First-principles data

## solid Fe(C10H14O2)(CO)3 (C10H14O2 has SMILES CCCC(=O)OC1=CC=CCC1), molecular crystal, SG P21/c, 4 f.u./primitive cell
r2SCAN-D4//rev-vdW-DF2 results
remark: the same calculation in rev-vdW-DF2 missed its lab check on differences between like compounds; melting and decomposition are ignored; this method overstates metal-organics' vapor pressures, on average over tenfold
log10 VP (Pa, 25 °C): 0.2
log10 VP (Pa, 50 °C): 1.5
log10 VP (Pa, 100 °C): 3.6
log10 VP (Pa, 150 °C): 5.1
equilibrium sublimation temperature at p = 1 Torr: 337 K

## solid Tl(diglyme)(hfac), molecular crystal, orthorhombic, sp. gr. Pnma, 4 f.u. per unit cell
r2SCAN+rVV10//rev-vdW-DF2 results
remark: the same calculation in rev-vdW-DF2 missed its lab check on differences between like compounds; melting and decomposition are ignored; a very soft mode may overstate the entropy and pressure
log10 VP (Pa, 25 °C): -6.2
log10 VP (Pa, 75 °C): -2.8
log10 VP (Pa, 125 °C): -0.3
log10 VP (Pa, 175 °C): 1.6
equilibrium sublimation temperature at p = 1 Torr: 462 K

## solid Ga2(C5H10N)2(Me)4 (C5H10N has SMILES [NH-]C1CCCC1), molecular crystal, space group P21, hypothetical packing copied from the Al analogue
PBE0-D4//rev-vdW-DF2 results
remark: the same calculation in rev-vdW-DF2 missed its lab check on differences between like compounds; melting and decomposition are ignored; this method overstates metal-organics' vapor pressures, on average over tenfold
log10 VP (Pa, 25 °C): -1.3
log10 VP (Pa, 75 °C): 1.5
log10 VP (Pa, 125 °C): 3.5
log10 VP (Pa, 175 °C): 5.1
equilibrium sublimation temperature at p = 1 Torr: 362 K

## FeMn₂(CO)₁₄ (solid), molecular crystal, SG C2/m, 2 f.u./primitive cell
rev-vdW-DF2 results
remark: this method missed its lab check on differences between like compounds; melting and decomposition are ignored; this method overstates metal-organics' vapor pressures, on average over tenfold; this functional's sublimation energies depend on the pseudopotentials
log10 VP (Pa, 25 °C): -0.7
log10 VP (Pa, 75 °C): 1.9
log10 VP (Pa, 125 °C): 3.8
equilibrium sublimation temperature at p = 1 Torr: 354 K

## solid Zr(C11H19O2)4 (C11H19O2 has SMILES CC(C)C(=O)C=C([O-])CC(C)(C)C), hypothetical molecular crystal isostructural with its hafnium counterpart, space group C2/c, 2 formula units per primitive cell
PBE0-D4//rev-vdW-DF2 results
remark: the same calculation in rev-vdW-DF2 missed its lab check on differences between like compounds; melting and decomposition are ignored; this method overstates metal-organics' vapor pressures, on average over tenfold; a very soft mode may overstate the entropy and pressure
log10 VP (Pa, 25 °C): -5.7
log10 VP (Pa, 200 °C): 4.5
log10 VP (Pa, 250 °C): 6.2
log10 VP (Pa, 300 °C): 7.5
equilibrium sublimation temperature at p = 1 Torr: 416 K